DFT results

Formula; Space group; Case; Theory; Remark; Isotropic HFCC of ²⁹Si [MHz]; ²⁹Si dipolar hyperfine coupling T (A∥ = a_iso + 2T) [MHz]
diamond cubic Si; Fd-3m; In on Si's site next to interstitial Ni, charge 0, spin 1/2, about Cs symmetry, nucleus: Si with 4 Si at 2.33 to 2.36 Å, 4.47 Å from the atom with the most spin, mean of 2 alike; r2SCAN on HSE06 geometries; the isotropic part lacks core polarization; -17.6; -3.40